Calculated properties

Compound & Space group & Method & Bulk modulus in HSE06 [GPa] & Shear modulus in HSE06 [GPa] & Young's modulus in HSE06 [GPa] \\
\hline
SrRuS₂ & R3̄m, no. 166 & hybrid DFT (HSE06) & 103 & 68 & 167 \\